First-principles data

At the optB88-vdW//rev-vdW-DF2 level, the reaction Rh(EtCp)(cod)* + O* → Rh(cod)* + cyclo[C(CH2CH3)(O)CHCHCHCH]* on Rh(111) precovered with 7.6 O per nm² (1.57 nm² cell, cod: 1,5-cyclooctadiene) (remark: the same calculation in rev-vdW-DF2 missed its lab check on clean surfaces' barriers; includes a transfer of charge that depends on the cell, and is probably overstated; the layer has a lower arrangement that the search missed; the barrier may be too high, as the path starts above the reactants' lowest state; the layer rearranges into a higher form than its reference, and a lower one may exist; the search may have missed a lower arrangement of the layer; the barrier may be too low, as DFT didn't follow the whole path; a lower path may have been missed; DFT didn't follow the whole path) shows an activation energy E_a (reference: reactants adsorbed separately) of 2.21 eV.
According to RPBE//rev-vdW-DF2, the reaction TiI4* + SiI3* → TiI3* + SiI4* on TiSi2(131) (C54) with a mixed Si/Ti termination (axis convention a < b < c) (remark: only an estimate, as no saddle converged; a reactant or product has no intact minimum) has an activation energy E_a (reference: reactants adsorbed separately) of 1.21 eV.
At the optB88-vdW//rev-vdW-DF2 level, the reaction H2* + Cl* → HCl* + H* on Si-terminated NiSi2(111) precovered with 9.5 Cl per nm² (1.15 nm² cell) (remark: the same calculation in rev-vdW-DF2 missed its lab check on clean surfaces' barriers; the surface itself rearranges; the barrier may be too high, as the path starts above the reactants' lowest state; the layer rearranges into a higher form than its reference, and a lower one may exist; DFT didn't follow the whole path) shows an activation energy E_a (reference: reactants adsorbed separately) of 2.05 eV and an activation energy of the reverse reaction from the separately adsorbed products of 2.01 eV.
At the RPBE//rev-vdW-DF2 level, the step IrCl(CO)3* + Al* → Ir(CO)3* + AlCl* on Ir(111) with a preadsorbed Al coverage of 11.6 nm⁻² (in-plane cell area 1.03 nm²) (remark: the surface itself rearranges; an adsorbed state may be short-lived; it may split as it lands; the layer rearranges into a higher form than its reference, and a lower one may exist; the barrier may be too high, as the path starts above the reactants' lowest state; the search may have missed a lower arrangement of the layer; the path may rise further; only an estimate, as no saddle converged) shows an activation energy E_a (reference: reactants adsorbed separately) of 1.05 eV.
According to rev-vdW-DF2, the reaction Ti(N(CH3)2)2Cl2* + H* → Ti(N(CH3)2)2Cl* + HCl* on Al-terminated γ-TiAl(110) precovered with 6.6 H per nm² (in-plane cell area 1.37 nm²) (remark: this method missed its lab check on clean surfaces' barriers; the layer rearranges into a lower form than its reference; the layer has a lower arrangement that the search missed; only an estimate, as no saddle converged) has an activation energy E_a (reference: reactants adsorbed separately) of 2.05 eV.
At the rev-vdW-DF2 level, the surface reaction MoO2Cl2* + SiI3* → MoO2Cl* + SiClI3* on the mixed Mo/Si-terminated (110) surface of tetragonal MoSi2 (remark: this method missed its lab check) shows an activation energy E_a (reference: reactants adsorbed separately) of 1.11 eV.
At the rev-vdW-DF2 level, the step H2O* + Cl* → HCl* + OH* on Mo(110) with a preadsorbed Cl coverage of 5.3 nm⁻² (in-plane cell area 1.12 nm²) (remark: this method missed its lab check on clean surfaces' barriers; the layer rearranges into a higher form than its reference, and a lower one may exist; the saddle has no imaginary mode on a rigid slab) shows an activation energy E_a (reference: reactants adsorbed separately) of 1.05 eV.
At the r2SCAN+rVV10//rev-vdW-DF2 level, the reaction Ni(tmeda)Cl* + Al(CH3)3Cl* → Ni(tmeda)(CH3)Cl* + Al(CH3)2Cl* on Al/Ni-terminated NiAl(110) (tmeda: tetramethylethylenediamine) (remark: the same calculation in rev-vdW-DF2 missed its lab check; a lower minimum lies just before the saddle; only an estimate, as no saddle converged; further bonds break past the saddle) shows an activation energy E_a (reference: reactants adsorbed separately) of 0.93 eV.